Q: What does HSE give for PdSnSe2 (11-20) [R-3m, #166] (7.9 Å thick layer)?
A: The calculated electronic band gap is 0.00 eV.

Q: What does BEEF-vdW give for Sc2SbTe [P4/mmm, #123]?
A: The calculated electronic band gap is 0.00 eV.

Q: What does r²SCAN give for MgCrAlO4 spinel [Imma, #74] (remark: doubtful: so small a gap may close between the k-points)?
A: The calculated electronic band gap is 0.09 eV.

Task: estimate the vdW-DF3-opt1 result for RuPt (1 1 0) [P4/mmm, #123] (9.5 Å thick layer).
Answer: calculated electronic band gap 0.00 eV

Task: estimate the r²SCAN result for Fe2Pd12ZnHg [I4/mmm].
Answer: calculated electronic band gap 0.00 eV

Q: What does GGA-PBEsol give for Ca4Cu3AgCo2O4S4 [C222, #21]?
A: The calculated electronic band gap is 0.00 eV.

Task: estimate the GGA-PBEsol result for Fe4CoPdNi2 (1 0 0) [I4mm, #107] (9.0 Å thick layer).
Answer: calculated electronic band gap 0.00 eV

Q: What does r2SCAN+SOC give for SrPdP (0 0 1) [P213, #198] (6.4 Å thick layer)?
A: The calculated electronic band gap is 0.00 eV.

Task: estimate the rev-vdW-DF2 result for BaSrBiCl [Cm, #8].
Answer: calculated electronic band gap 0.78 eV

Q: What does GW (G₀W₀@r2SCAN) give for Rb2In2Se3S [Pm, #6]?
A: The calculated electronic band gap is 2.26 eV.

Q: What does rev-vdW-DF2 give for PtIn5 (1 0 0) [I4/mcm, #140] (7.0 Å thick layer)?
A: The calculated electronic band gap is 0.00 eV.

Task: estimate the HISS result for the (010) surface of Cs2PbSbH [P21/m] (11.6 Å film) (remark: doubtful: the gap is so narrow that the bands may be crossed or inverted).
Answer: calculated electronic band gap 0.08 eV

Q: What does optPBE-vdW give for La2Rh (11-20) [R-3m, #166] (6.4 Å thick layer)?
A: The calculated electronic band gap is 0.00 eV.

Task: estimate the HSE06+D3(BJ) result for TaBSe [R-3m, #166].
Answer: calculated electronic band gap 0.00 eV

Q: What does HSE06+D3(BJ) give for an ultrathin sheet of Bi2Sb4Se3Te6 [Cm, #8] (1L nanosheet)?
A: The calculated electronic band gap is 1.08 eV.

Task: estimate the OFR2 result for IrB3 [P63/mmc, #194].
Answer: calculated electronic band gap 0.00 eV

Q: What does HSE give for Cu2NbVO6 [R3, #146]?
A: The calculated electronic band gap is 1.90 eV.

Task: estimate the HSEsol+SOC result for HfZrMoIr (1 1 0) [F-43m, #216] (4.6 Å thick layer).
Answer: calculated electronic band gap 0.00 eV

Q: What does r²SCAN give for the (110) surface of HfAuCuIn [F-43m] (9.2 Å film)?
A: The calculated electronic band gap is 0.00 eV.

Q: What does r²SCAN give for Cd2Pb4Sn6Te10SeS [P1, #1]?
A: The calculated electronic band gap is 0.00 eV.

Task: estimate the HSE12 result for In4P3As (11-20) [R3m, #160] (6.3 Å thick layer).
Answer: calculated electronic band gap 1.39 eV

Q: What does HSE give for the (311) surface of L12 PdCu3 [Pm-3m] (5.5 Å film)?
A: The calculated electronic band gap is 0.00 eV.
When bulk PdCu3 (Fm-3m) is measured, the band gap is 0 eV (a metal, no gap).

Q: What does GGA-PBEsol give for a (110) film of VPt3Zn2 (about 8 Å thick ({110} on the underlying tetragonal axes), with Ni for the outermost Pt)?
A: The calculated electronic band gap is 0.00 eV.

Task: estimate the HSE result for a (001) film of Au5Zn2Ga2 (about 10 Å thick (on the ordered crystal's own axes), with Ag for the outermost Au).
Answer: calculated electronic band gap 0.00 eV

Task: estimate the GGA-PBEsol result for Ca3PbH2 (1 1 0) [Cmcm, #63] (6.9 Å thick layer).
Answer: calculated electronic band gap 0.00 eV

Task: estimate the HSE result for InGaAl3Sb5 (0 1 0) [Imm2, #44] (8.8 Å thick layer).
Answer: calculated electronic band gap 1.23 eV

Task: estimate the GGA-PBEsol result for Sc3Pt3CuGe2 (10-10) [P-62m, #189] (5.7 Å thick layer).
Answer: calculated electronic band gap 0.00 eV

Q: What does HSE give for Ba2ScBiO6 [R-3, #148]?
A: The calculated electronic band gap is 3.45 eV.

Task: estimate the HISS result for CdI2-type silicon disulfide.
Answer: calculated electronic band gap 2.67 eV

Q: What does HSE12s give for the (10-11) surface of Ni2AuIn4 [R-3m] (3.6 Å film)?
A: The calculated electronic band gap is 0.00 eV.

Q: What does PBEsol+DMFT give for Ti6CuNi [P4/mmm]?
A: The calculated electronic band gap is 0.00 eV.

Q: What does LDA give for the (010) surface of SrSiO3 [Pna21] (16.9 Å film)?
A: The calculated electronic band gap is 3.97 eV.